Calculated properties

## tetragonal YPd₈Ga₄ (I4/mmm)
r2SCAN results
C_abs/V of a small sphere in water (400–700 nm): 18 μm²/μm³
C_abs/V of a small sphere in water (700–1350 nm): 5.2 μm²/μm³

## KAgUCl6 (P-31c)
r2SCAN+U results
magnetic moment on the uranium atom: 1.89 Bohr magnetons

## monoclinic YCuGe₂ (P2₁/m)
r2SCAN results
mean atoms-in-molecules (AIM) charge on Y: 1.68 e
mean atoms-in-molecules (AIM) charge on Cu: -0.24 e
mean atoms-in-molecules (AIM) charge on Ge: -0.72 e

## KCaAsCl6 (P312)
r2SCAN + spin-orbit coupling results
SOC-induced valence-band spin splitting: 8 meV
spin-orbit-induced spin splitting in the conduction band: 180 meV

## orthorhombic RhIn₅ (Pmma)
r2SCAN results
mean atoms-in-molecules (AIM) charge on Rh: -0.95 e
mean atoms-in-molecules (AIM) charge on In: 0.19 e

## monoclinic SrFe(PO₄)F₂ (P2₁/c)
r2SCAN+U results
pressure coefficient of the band gap dE_g/dP: 9.5 meV/GPa
computed derivative of the band gap with respect to ln V: -0.86 eV
computed direct-gap volume deformation potential aV: -0.86 eV
d ln M/d ln V: 0.03
bulk modulus B: 90.6 GPa

## trigonal KLiSO₄ (P31c)
r2SCAN shifted to the HSE06 gap results
long-wavelength refractive index: 1.51
high-frequency dielectric constant: 2.27
refractive index at 589 nm: 1.52
long-wavelength birefringence: 0.000
Δn at 589 nm: 0.000
Abbe number Vd: 87
experiment: KLiSO4 (II, P63): size of the birefringence 0.0006 (at 546.1 nm); KLiSO4 (hexagonal, P63): refractive index 1.4723 (at 589 nm, in the basal plane)

## monoclinic Nb₂VW₂Mo₄ (C2/m)
r2SCAN results
remark: metallic, and in good metals electrons carry most of the heat
bulk/shear modulus ratio: 2.49
speed of longitudinal sound waves: 5.79 km s⁻¹
transverse wave speed cT: 2.96 km s⁻¹
average sound speed v_avg: 3.32 km s⁻¹
θD: 393 K
glass limit of κ_lat: 1.0 W m⁻¹ K⁻¹

## monoclinic IrF₅ (C2/c)
r2SCAN+rVV10 results
bulk/shear modulus ratio: 1.57
speed of longitudinal sound waves: 2.87 km s⁻¹
transverse wave speed cT: 1.68 km s⁻¹
average sound speed v_avg: 1.87 km s⁻¹
θD: 239 K
glass limit of κ_lat: 0.64 W m⁻¹ K⁻¹

## Mg3CdTe4 (P-4m2)
r2SCAN+rVV10 results
elastic shear modulus: 13.2 GPa
Young's modulus: 35.7 GPa
Poisson's coefficient ν: 0.35
density: 4.29 g cm⁻³
bulk modulus B: 39.5 GPa
universal elastic anisotropy index: 0.99

## triclinic LiEu₄Ti₃O₁₂ (P1̄)
r2SCAN results
saturation magnetisation μ_0M_s: 1.25 T
spin polarization P at the Fermi energy: 100 %

## monoclinic Bi₂O₂(C₄O₄) (C2/m)
r2SCAN+rVV10 results
elastic constant C46: 13.3 GPa